When diffusion of the Se_As-V_As complex in AsGa (zinc-blende, 2+ charge state) is calculated with RPA+ on r²SCAN's orbitals (remark: The guest and the vacancy have formal charges of one sign, so they may repel, and be kept together only by the definition; this method missed its lab check), the three-dimensional diffusion barrier is 2.32 eV.
When the (103) surface of Ba2MnZn2As2O2 (I4/mmm) (ending in Ba over Zn) is calculated with DFT (r2SCAN), the work function is 1.75 eV.